Simulation summary

| Crystal | Symmetry | Case | Theory | Remark | ΔH_f [eV per atom] | observed |
|---|---|---|---|---|---|---|
| CdBi2S4 | #166 | - | LDA | - | -0.63 | - |
| SnSiO4 | F-43m | - | HSE06 | - | -2.07 | - |
| Ge4Sn4S2Te5Se | P2/m | - | SCAN | doubtful: it includes the strain energy of another functional's geometry | -0.13 | - |
| BaCa4Bi2O2 | #25 | - | SevenNet-0+D3(BJ) (machine-learned potential) | - | -1.81 | - |
| Hg2Mg3S4Se | #119 | - | r²SCAN | - | -1.03 | - |
| Nb2Si3C5 | #119 | - | r²SCAN | - | -0.09 | - |
| Ga4TeSe3 | #160 | - | LDA | doubtful: it includes the strain energy of another functional's geometry | -0.47 | - |
| InGa3O6 | #8 | - | r²SCAN | - | -1.95 | - |
| Pt3Se4Te2 | Cm | - | HSE06+D3(BJ) | doubtful: it includes the strain energy of another functional's geometry | -0.45 | - |
| NaLuTe2 | #166 | - | rSCAN | doubtful: it includes the strain energy of another functional's geometry | -1.49 | - |
| CuGa2Te4 | I-42m | started as I-42m | LDA | - | -0.21 | - |
| Sc2Sb2Se3Te3 | Imm2 | - | PET-MAD-S 1.6 (machine-learned potential) | - | -0.68 | - |
| La2Ni2SnSiP2 | #99 | - | r²SCAN | - | -0.94 | - |
| Mg3La4Ag | P4/mmm | - | HSE06 | doubtful: it includes the strain energy of another functional's geometry | -0.20 | - |
| ZrPtNi3Pd | #8 | ordered Cm structure with 33% unlike-atom pairs | r²SCAN | - | -0.46 | - |
| Ti3Ni2Zn | #123 | - | r²SCAN | - | -0.28 | - |
| Ti5W3C2N2 | C2 | - | PET-OMat-S (machine-learned potential) | - | -0.70 | - |
| VMoSiGe3 | #8 | - | LDA | doubtful: it includes the strain energy of another functional's geometry | -0.29 | - |
| Be3Mg3SeTe5 | #156 | - | HSE06 | - | -0.76 | - |
| In3Ga3Al4P6Bi4 | #8 | - | r²SCAN | - | -0.21 | - |
| Mn2PtIn3 | P4/mmm | - | r²SCAN | - | -0.15 | - |
| SrCaNi8Sn4 | #97 | - | r2SCAN-L | - | -0.31 | - |
| ZrTi2Nb6 | #12 | - | HSE06 | - | 0.07 | - |
| yttrium monobismuthide (YBi) | #221 | - | r²SCAN | - | -0.75 | YBi (NaCl type, Fm-3m): formation enthalpy = -44 kcal/mol |
| Zr2CoNiPb2 | #115 | - | r2SCAN+rVV10 | - | -0.36 | - |
| C24H14N2O2Te2 | P21/c | - | rVV10 | - | -0.05 | - |
| AuCu3-type NpGa3 | - | - | SevenNet-l3i5 (machine-learned potential) | - | -0.19 | - |
| Hf2TiW3C2 | #156 | - | PET-OMat-S (machine-learned potential) | - | -0.13 | - |
| HfAuB4 | P6/mmm | - | mBEEF | - | -0.07 | - |
| cesium tetrafluoroarsenite (CsAsF4) | #5 | - | PET-MAD-S 1.6 (machine-learned potential) | - | -2.58 | - |
| V6N | #162 | - | PBEsol | - | -0.33 | - |
| Ta3WC4 | #221 | - | LDA | doubtful: it includes the strain energy of another functional's geometry | -0.47 | - |